First-principles data

Calculations on the gas-phase reaction In(NEtMe)3 → InH(NEtMe)2 + MeN=CHMe with ωB97M(2)//PBE0-D3(BJ) (remark: not checked against measurements) yield an enthalpy of activation at 298 K (one step) of 139.7 kJ/mol. Calculations on the reaction of AlCl3 with SiH2Cl2 to form Al(SiHCl2)Cl2 and HCl in the gas phase with CCSD(T)//ωB97X-D3(BJ) (remark: not checked against measurements) yield a singlet TS enthalpy relative to isolated reactants (T = 298 K) of 176.6 kJ/mol. With CCSD(T)//PBE0-D3(BJ), we obtain for the gas-phase reaction TaEt5 + H2O → TaEt4(OH) + C2H6 (remark: not checked against measurements; the barrier from the reactants' complex may be much higher) a ΔH‡ (298 K), one step, relative to separated reactants of 16.6 kJ/mol. Calculations on the gas-phase reaction BMe3 + H2S → BMe2(SH) + CH4 with CCSD(T)//PBE0-D3(BJ) (remark: not checked against measurements; the barrier from the reactants' complex may be much higher) yield a ΔH‡ (298 K), one step, relative to separated reactants of 92.6 kJ/mol. Calculations on the gas-phase reaction BiCl3 + HF → BiFCl2 + HCl with r²SCAN-D4//PBE0-D3(BJ) (remark: not checked against measurements; the saddle lies below the separated products; the barrier from the reactants' complex may be much higher) yield a ΔH‡ (298 K), one step, relative to separated reactants of 19.4 kJ/mol. Calculations on the gas-phase oxidative addition CuCl + H2O → CuH(OH)Cl with CCSD(T)//ωB97X-D3(BJ) (remark: the same calculation in ωB97M-V missed its lab check on activation energies; its basis overbinds saddles with such heavy atoms, so the barrier is probably too low) yield an enthalpy barrier at 298 K with respect to the free reactants on the triplet potential energy surface of 290.5 kJ/mol. With PBE0-D3(BJ), we obtain for the gas-phase reaction Ge(OEt)4 + HF → GeF(OEt)3 + EtOH (remark: not checked against measurements; the barrier from the reactants' complex may be much higher) a ΔH‡ (298 K), one step, relative to separated reactants of 21.1 kJ/mol and an entropic term ΔS‡ of the one-step barrier at 298 K and 1 bar, measured from separated reactants of -144 J/(mol K). With PBE0-D3(BJ)//ωB97X-D3(BJ), we obtain for the gas-phase silylation SiH3N(CH3)2 + SiHCl3 → CH3N(CH3)SiH2SiCl3 + H2 (remark: not checked against measurements) a singlet TS enthalpy relative to isolated reactants (T = 298 K) of 183.1 kJ/mol. Calculations on the gas-phase reaction SiH3(NsBu2) + H2O → SiH3(OH) + HNsBu2 with r²SCAN-D4//PBE0-D3(BJ) (remark: not checked against measurements; the barrier from the reactants' complex may be much higher) yield a ΔH‡ (298 K), one step, relative to separated reactants of 56.2 kJ/mol. With ωB97M-V//ωB97X-D3(BJ), we obtain for the exchange reaction SiH$_{2}$I$_{2}$(g) + Al(CH$_{3}$)$_{3}$(g) → SiHI$_{2}$CH$_{3}$(g) + AlH(CH$_{3}$)$_{2}$(g) (remark: not checked against measurements) a singlet TS enthalpy relative to isolated reactants (T = 298 K) of 63.7 kJ/mol. With PBE0-D3(BJ), we obtain for the gas-phase reaction Al(iPr-amd)(CH3)2 → Al(CH3CH(CH3)NC(CH2)NCH(CH3)CH3)(CH3) + CH4 (iPr-amd: N,N'-diisopropylacetamidinate) (remark: the same calculation in ωB97M-V missed its lab check on main-group barriers) an activation enthalpy at 298 K (one step) of 241.6 kJ/mol and an activation entropy at 298 K and 1 bar (one step) of -38 J/(mol K). With PW6B95-D3(BJ)//ωB97X-D3(BJ), we obtain for the protolytic elimination of HCl from WCl$_{5}$ + HCOOH to form W(HCOO)Cl$_{4}$ in the gas phase (remark: the same calculation in ωB97M-V missed its lab check on activation energies; strong spin-orbit coupling is left out) an activation enthalpy at 298 K relative to the separated reactants on the doublet surface of 7.2 kJ/mol. Calculations on the gas-phase reaction Mg(OiPr)2 → MgH(OiPr) + Me2CO with ωB97M(2)//PBE0-D3(BJ) (remark: not checked against measurements; the saddle lies below the separated products) yield an enthalpy of activation at 298 K (one step) of 118.4 kJ/mol. With PW6B95-D3(BJ)//ωB97X-D3(BJ), we obtain for the gas-phase reaction RuO4 + SiF(OH)(OSiH3)2 → RuO3(OSiF(OSiH3)2)(OH) (second reactant: a molecular model of a silanol beside a fluoride; surface modeled: silica) (remark: not checked against measurements) a singlet TS enthalpy relative to isolated reactants (T = 298 K) of 114.6 kJ/mol. Calculations on the gas-phase oxidative addition Rh(C2H4)Cp + NH3 → RhH(C2H4)(NH2)Cp with PBE0-D3(BJ)//ωB97X-D3(BJ) (remark: the same calculation in ωB97M-V missed its lab check on activation energies) yield a singlet TS enthalpy relative to isolated reactants (T = 298 K) of 23.2 kJ/mol. Calculations on the gas-phase reaction ZnF2 + H2O → ZnF(OH) + HF with PBE0-D3(BJ) (remark: not checked against measurements; the saddle lies below the separated products; the reactants first form a complex; the barrier from the reactants' complex may be much higher) yield a ΔH‡ (298 K), one step, relative to separated reactants of -18.2 kJ/mol and an entropic term ΔS‡ of the one-step barrier at 298 K and 1 bar, measured from separated reactants of -124 J/(mol K). Calculations on the gas-phase reaction TiCp2(OiPr)2 → TiCp2H(OiPr) + Me2CO with ωB97M(2)//PBE0-D3(BJ) (remark: not checked against measurements) yield an enthalpy of activation at 298 K (one step) of 196.4 kJ/mol. Calculations on the gas-phase reaction V(NtBu)(NMe2)3 → V(NtBu)H(NMe2)2 + MeN=CH2 with CCSD(T)//PBE0-D3(BJ) (remark: not checked against measurements) yield an enthalpy of activation at 298 K (one step) of 185.1 kJ/mol. With PBE0-D3(BJ)//ωB97M-V, we obtain for the gas-phase reaction AlEt2Cl + H2O → AlEt2(OH) + HCl (remark: not checked against measurements; the saddle lies below the separated products; the reactants first form a complex; the barrier from the reactants' complex may be much higher) a ΔH‡ (298 K), one step, relative to separated reactants of -3.3 kJ/mol. With ωB97M-V//ωB97X-D3(BJ), we obtain for the gas-phase reaction MoO2Br2 + C6H5OH → MoO2(OC6H5)Br + HBr (second reactant: a molecular model of a phenolic hydroxyl; surface modeled: an oxidised carbon mask, or a resist) (remark: not checked against measurements) a singlet TS enthalpy relative to isolated reactants (T = 298 K) of 46.2 kJ/mol. With PBE0-D3(BJ)//ωB97X-D3(BJ), we obtain for the gas-phase silylation SnCl2 + SiH4 → Sn(SiH3)Cl + HCl (remark: not checked against measurements; the saddle lies below the separated products) a singlet TS enthalpy relative to isolated reactants (T = 298 K) of 114.0 kJ/mol. Calculations on the gas-phase ligand exchange Ti(N(CH3)2)4 + Al(CH3)3 → Ti(N(CH3)2)3(CH3) + Al(N(CH3)2)(CH3)2 with ωB97M-V//ωB97X-D3(BJ) (remark: not checked against measurements; the saddle lies below the separated products) yield a singlet TS enthalpy relative to isolated reactants (T = 298 K) of -6.4 kJ/mol. With r²SCAN-D4//ωB97X-D3(BJ), we obtain for the protolytic elimination of HCl from ZrCl$_{4}$ + CH$_{3}$OH to form Zr(CH$_{3}$O)Cl$_{3}$ in the gas phase (remark: the same calculation in ωB97M-V missed its lab check on activation energies; the saddle lies below the separated products) a singlet TS enthalpy relative to isolated reactants (T = 298 K) of -9.0 kJ/mol. With ωB97M-V//PBE0-D3(BJ), we obtain for the gas-phase reaction B(OMe)3 → BH(OMe)2 + HCHO (remark: not checked against measurements) an enthalpy of activation at 298 K (one step) of 310.0 kJ/mol, a single-step Gibbs free energy barrier at 298 K and 1 bar of 309 kJ/mol, a single-step Gibbs free energy barrier at 500 K and 1 bar of 308 kJ/mol and a single-step Gibbs free energy barrier at 700 K and 1 bar of 306 kJ/mol. With PBE0-D3(BJ)//ωB97X-D3(BJ), we obtain for the gas-phase abstraction Cu(acac)2 + CH3 → Cu(CH3C(O)CHC(CH2)O)(acac) + CH4 (acac: acetylacetonate) (remark: the same calculation in ωB97M-V missed its lab check on activation energies) an enthalpy barrier at 298 K with respect to the free reactants on the triplet potential energy surface of 23.6 kJ/mol. Calculations on the gas-phase reaction SiH3OCH(CH3)2 → CH3C(CH3)O + SiH4 with rev-vdW-DF2//PBE0-D3(BJ) (remark: the same calculation in ωB97M-V missed its lab check on main-group barriers) yield an activation enthalpy at 298 K (one step) of 254.1 kJ/mol. With CCSD(T)//PBE0-D3(BJ), we obtain for the gas-phase reaction SiI3CH2CHCH2 → SiI2CHCHCH2 + HI (remark: the same calculation in ωB97M-V missed its lab check on main-group barriers) an activation enthalpy at 298 K (one step) of 287.6 kJ/mol. With CCSD(T)//PBE0-D3(BJ), we obtain for the gas-phase reaction WCp2H2 + NH3 → WCp2H(NH2) + H2 (remark: not checked against measurements; the barrier from the reactants' complex may be much higher) a ΔH‡ (298 K), one step, relative to separated reactants of 247.3 kJ/mol. With ωB97M-V//PBE0-D3(BJ), we obtain for the gas-phase reaction AlH2(NEt2) → AlH2(NHEt) + C2H4 (remark: not checked against measurements) an enthalpy of activation at 298 K (one step) of 309.6 kJ/mol, a single-step Gibbs free energy barrier at 298 K and 1 bar of 308 kJ/mol, a single-step Gibbs free energy barrier at 500 K and 1 bar of 307 kJ/mol and a single-step Gibbs free energy barrier at 700 K and 1 bar of 305 kJ/mol. Calculations on the gas-phase reaction TeH(OH) → Te + H2O with CCSD(T)//PBE0-D3(BJ) (remark: not checked against measurements; the products need a change of spin) yield an enthalpy of activation at 298 K (one step) of 165.4 kJ/mol. With PBE0-D3(BJ)//ωB97X-D3(BJ), we obtain for the vapor-phase conversion of MoCl$_{5}$ to Mo(N(CH$_{3}$)$_{2}$)Cl$_{4}$ by protonolysis with HN(CH$_{3}$)$_{2}$ (byproduct HCl) (remark: the same calculation in ωB97M-V missed its lab check on activation energies) an activation enthalpy at 298 K relative to the separated reactants on the doublet surface of 8.8 kJ/mol. With r²SCAN-D4//PBE0-D3(BJ), we obtain for the gas-phase reaction AlH2(hmds) → AlH + SiMe3(NHSiMe3) (hmds: bis(trimethylsilyl)amido) (remark: not checked against measurements) an enthalpy of activation at 298 K (one step) of 274.8 kJ/mol.